Computed values

1. cubic O8SiSn6 (F-43m, No. 216): DFT (LDA) (remark: doubtful) hole eff. mass (directional harmonic avg.) 1.514 m₀
2. cubic IrMgNiSc (F-43m, No. 216), on the lattice of MgScIrRh: DFT-r2SCAN magnetic moment 0.05 Bohr magnetons per atom